First-principles data

Within DFT (r2SCAN), LiNiAlI6 in R3, #146 is found to have a ΔE_f of -0.74 eV per atom.
Within DFT (r2SCAN), Ba2SrCa2Si2N6 in C2/c, #15 is found to have a bulk modulus B_0 of 91 GPa.
Within DFT (r2SCAN), ZnAl2Te4 in Pmn21, #31 is found to have a total magnetic moment per atom of 0.00 μB per atom.
Within DFT (r2SCAN), Hf3Ga2B4 in P-6m2, #187 is found to have a G of 84 GPa and an E of 215 GPa.
Within hybrid DFT (HSE06), PbLaBiO6 in P312, #149 is found to have a calculated E_g of 3.05 eV.
Mo2GeCAs in P3m1, #156 was studied in DFT (r2SCAN), where its density equals 7.88 g/cc, its energy above the lowest-energy combination of other phases equals 240 meV/atom, its atomization energy per atom equals 5.09 eV per atom and its DOS(E_F) equals 0.31 per eV per atom.
Within DFT (r2SCAN), Cr8Mn in I4/mmm, #139 is found to have a volume per atom of 13.1 Å³/atom.
high-temperature YBO3 in C2/c, #15 was studied in DFT (r2SCAN), where its ΔE_f equals -3.35 eV per atom.
MgCrO4 in P3121, #152 was studied in DFT (r2SCAN), where its G equals 6 GPa and its E equals 15 GPa.
Within r2SCAN+rVV10, Sr6Ca2As2Te5 in R-3m is found to have a bulk modulus B_0 of 38 GPa.
Within r2SCAN+D4, SiSbH in P-3m1, #164 is found to have a density of 3.62 g/cc and an energy above the lowest-energy combination of other phases of 145 meV/atom.
Within r2SCAN+rVV10, the (001) surface of TlInCl2 in P4mm is found to have a surface formation energy of 0.30 J/m^2.